{"formula": "(110) CrH6K3 surface", "sg": "Fm-3m", "case": "11.9 Å slab", "xc": "HSE06 hybrid DFT", "ionization potential (IP) [eV]": 5.08}
{"formula": "(001) Ag4O5Te surface", "sg": "I4/m", "case": "7.8 Å slab", "xc": "r2SCAN+SOC", "ionization potential (IP) [eV]": 5.77}
{"formula": "ordered Sn0.8Ge0.2SSe", "sg": "Cm", "case": "2D slab, 1L nanosheet", "xc": "HISS+SOC", "remark": "doubtful", "ionization potential (IP) [eV]": 6.98}
{"formula": "(001) Pb2S3Sn surface", "sg": "Immm", "case": "12.4 Å slab", "xc": "DFT (PBEsol)", "ionization potential (IP) [eV]": 3.98}
{"formula": "(11-20) MgS2 surface", "sg": "R-3m", "case": "9.8 Å slab", "xc": "DFT-LDA", "ionization potential (IP) [eV]": 4.99}
{"formula": "Ca2I6Mn", "case": "2D slab", "xc": "DFT (PBEsol)", "ionization potential (IP) [eV]": 5.88}
{"formula": "(010) O4SbTl surface", "sg": "Cmmm", "case": "10.8 Å slab", "xc": "HSE06 hybrid DFT", "ionization potential (IP) [eV]": 8.38}
{"formula": "Al2B4N5P", "sg": "R3", "case": "2D slab, 1L nanosheet", "xc": "HSE06+D3", "remark": "doubtful", "ionization potential (IP) [eV]": 6.08}
{"formula": "(010) Ga2SSeTe surface", "sg": "Cm", "case": "9.7 Å slab", "xc": "HSE06 hybrid DFT", "ionization potential (IP) [eV]": 6.06}
{"formula": "(010) ordered Cd0.8Hg0.2S0.8Te0.2 surface", "sg": "Cm", "case": "6.3 Å slab", "xc": "r2SCAN meta-GGA", "ionization potential (IP) [eV]": 5.83}
{"formula": "(11-20) ordered Ga0.5Al0.5As0.5Sb0.5 surface", "sg": "R3m", "case": "4.2 Å slab", "xc": "DFT (PBEsol)", "ionization potential (IP) [eV]": 5.20}
{"formula": "AsGaSiTe", "sg": "P3m1", "case": "2D slab, 1L nanosheet", "xc": "GAM", "remark": "doubtful", "ionization potential (IP) [eV]": 5.26}
{"formula": "(100) Fe2Na2OSe2 surface", "sg": "I4/mmm", "case": "8.0 Å slab", "xc": "HSE06 hybrid DFT", "ionization potential (IP) [eV]": 3.92}
{"formula": "Sr3SSe2", "sg": "Immm", "case": "(010) surface, 9.2 Å film", "xc": "HSE06 hybrid DFT", "ionization potential (IP) [eV]": 5.02}
{"formula": "(010) ordered In0.8Al0.2P0.4As0.6 surface", "sg": "Cm", "case": "4.2 Å slab", "xc": "HSE06 hybrid DFT", "ionization potential (IP) [eV]": 5.78}
{"formula": "Zn6S5Se", "sg": "P31m", "case": "(10-10) surface, 11.4 Å film", "xc": "r2SCAN meta-GGA", "ionization potential (IP) [eV]": 6.30}